First-principles data

Q: What does revPBE0+SOC give for BaCaAg2As2 (space group P-3m1) (-2% biaxial strain parallel to (11-20))?
A: The theoretical minimum direct band gap is 1.107 eV, the strain energy is 6.597 meV/atom and the mean biaxial stress (tension positive) is -2.156 GPa.

Task: estimate the DFT (PBEsol) result for BaCaLa2Rh (space group P4/mmm).
Answer: lowest ω_opt(Γ) (< 0 if imaginary) 33.82 cm⁻¹

Task: estimate the rVV10 result for GeBi2SeTe3 (space group R3m).
Answer: mean atomic volume 32.6 Å³/atom

Task: estimate the r2SCAN+SOC result for SrRu2S4O2 (space group C2).
Answer: mean atomic volume 18.9 Å³/atom

Q: What does Stillinger-Weber (force field) give for ordered Cd0.6Hg0.4S (space group R3m) (uniaxial [0001] strain of -1%) (remark: without LO-TO splitting)?
A: The top zone-centre optical mode is 380 cm⁻¹.

Task: estimate the MS1 result for InGaAl2P4 (space group Cm).
Answer: mean atomic volume 21.9 Å³/atom

Q: What does LAK give for wurtzite-derived Mg2SbN3 (uniaxial [001] strain of -0.8%)?
A: The theoretical Eg is 2.30 eV.

Task: estimate the TPSS result for ordered AlAs0.25Sb0.75 (space group P-4m2) (uniaxial [100] strain of +1%).
Answer: theoretical minimum direct band gap 0.972 eV

Task: estimate the DFT (PBEsol) result for WC-type RuB (remark: without LO-TO splitting).
Answer: top zone-centre optical mode 558 cm⁻¹

Task: estimate the r2SCAN+rVV10 result for PdPtNi8 (space group P4/m).
Answer: net magnetization 0.67 μB/atom

Task: estimate the PET-MAD-S 1.6 (machine-learned potential) result for ordered In0.6Ga0.4As (space group Imm2).
Answer: mean atomic volume 26.1 Å³/atom

Task: estimate the r2SCANh result for BaSrMgMoO6 (space group F-43m).
Answer: theoretical Eg 3.27 eV

Task: estimate the r2SCAN+SOC result for SrZn2PtGe (space group I4mm) (keeping the SrMg2PtGe lattice).
Answer: DOS near EF (about ±0.2 eV) 0.460 states/eV per atom

Q: What does PET-OMat-S (machine-learned potential) give for ZrWIr6 (space group P4/mmm)?
A: The elastic stiffness c44 is 240.5 GPa, the νH is 0.234, the polycrystalline longitudinal sound velocity is 5.327 km/s, the shear sound speed (polycrystalline) is 3.140 km/s and the ΘD (elastic) is 417.8 K.

Task: estimate the DFT (PBEsol) result for SrPdMnGe2 (space group F222).
Answer: net magnetization 0.62 μB/atom

Q: What does DFT (PBEsol) give for BaPtZn (space group P6_3/mmc) (uniaxial [11-20] strain of -1%)?
A: The DOS near EF (about ±0.2 eV) is 0.465 states/eV per atom, the strain energy is 0.367 meV/atom and the applied uniaxial stress (σ > 0 for tension) is -0.438 GPa.